Computed values

Crystal & Symmetry & Functional & Dense L/S contrast of the mask [%] & Mask-induced best-focus difference between two pitches [nm] \\
\hline
Ta7Ir6B8 & #175 & Meep, on r2SCAN & 94.8 & 6.1 \\
BaIr2Si2 & P21/c & Meep, on r2SCAN & 97.9 & 5.7 \\
Rh13Ag3In14 & P-3m1 & Meep, on r2SCAN & 97.8 & 5.4 \\
Ru2GaAl & Fm-3m & Meep, on r2SCAN+rVV10 & 99.7 & 15.0 \\
ZnNb4S8 & #216 & Meep, on r2SCAN with the gap of HSE06 & 97.1 & 5.2 \\
LaIrSi3 & #107 & Meep, on r2SCAN & 94.2 & 7.0 \\
La8BiP6S & #225 & Meep, on r2SCAN & 96.2 & 5.7 \\
MgPtBi & #216 & Meep, on r2SCAN+rVV10 & 95.7 & 6.4 \\
RhPdIn2 & #225 & Meep, on r2SCAN+rVV10 & 96.8 & 5.8 \\
OsIr & #51 & Meep, on r2SCAN & 91.0 & 13.1 \\
BaReOs3Si4 & #1 & Meep, on r2SCAN & 96.2 & 5.5 \\
BaIr2Be2 & #70 & Meep, on r2SCAN & 97.4 & 7.1 \\
PrOs2Si2 & #139 & Meep, on r2SCAN & 97.2 & 5.7 \\
W2AlB2 & P4/mbm & Meep, on r2SCAN+rVV10 & 98.1 & 5.6 \\
TaCo4Ga3 & #123 & Meep, on r2SCAN & 94.8 & 6.4 \\
IrPdIn2 & P4/mmm & Meep, on r2SCAN+rVV10 & 95.5 & 5.7 \\